{"formula": "monoclinic hafnia", "case": "pair made of silicon replacing hafnium and zirconium replacing hafnium, charge +1, spin 1/2, about C1 symmetry, nucleus: Si with 5 O at 1.70 to 1.89 Å, part of the defect, 2.76 Å from the atom with the most spin", "xc": "PBEsol on HSE06 geometries", "∫(ρ↑ − ρ↓) dV over the atom's Voronoi cell [electrons]": -0.005}
{"formula": "3C-silicon carbide", "sg": "F-43m, no. 216", "case": "copper replacing silicon, 3C polytype, charge -1, spin 1, about C3v symmetry, nucleus: C with 3 Si at 1.84 to 1.86 Å and 1 Cu at 2.02 Å, 2.02 Å from the atom with the most spin, mean of 3 alike", "xc": "r2SCAN on HSE06 geometries", "∫(ρ↑ − ρ↓) dV over the atom's Voronoi cell [electrons]": 0.306}
{"formula": "gallium phosphide", "case": "hafnium replacing gallium, charge -1, spin 1, about C3v symmetry, nucleus: Hf with 4 P at 2.48 to 2.49 Å, part of the defect and with the most spin", "xc": "DD-PBE0 on HSE06 geometries", "∫(ρ↑ − ρ↓) dV over the atom's Voronoi cell [electrons]": 0.849}
{"formula": "monoclinic zirconium dioxide", "sg": "P2_1/c, no. 14", "case": "pair made of chlorine replacing oxygen and tantalum replacing zirconium, charge +1, spin 1/2, on the O site with 3 Zr at a mean 2.09 Å, about C1 symmetry, nucleus: Zr with 7 O at 2.04 to 2.32 Å, 4.0 Å from the atom with the most spin", "xc": "HSE06 hybrid DFT", "∫(ρ↑ − ρ↓) dV over the atom's Voronoi cell [electrons]": 0.017, "local s-channel spin population (PAW-sphere projection) [electrons]": 0.001, "d-projected spin magnetization within the atom's PAW sphere [electrons]": 0.012}
{"formula": "silicon", "case": "pair made of substitutional gold and a lithium interstitial, charge -1, spin 1/2, about C1 symmetry, nucleus: Si with 4 Si at 2.36 to 2.37 Å, 3.86 Å from the atom with the most spin", "xc": "HSE06 hybrid DFT", "∫(ρ↑ − ρ↓) dV over the atom's Voronoi cell [electrons]": 0.030, "local s-channel spin population (PAW-sphere projection) [electrons]": 0.003, "Np↑ − Np↓ in the atom's PAW sphere [electrons]": 0.012, "d-projected spin magnetization within the atom's PAW sphere [electrons]": 0.001}
{"formula": "hexagonal lanthana", "sg": "P-3m1, no. 164", "case": "pair made of aluminum replacing lanthanum and yttrium replacing lanthanum, charge +1, spin 1/2, about C1 symmetry, nucleus: Y with 7 O at 2.25 to 2.61 Å, part of the defect, 2.47 Å from the atom with the most spin", "xc": "DD-PBE0 on HSE06 geometries", "remark": "a lower, rearranged state exists", "∫(ρ↑ − ρ↓) dV over the atom's Voronoi cell [electrons]": -0.009}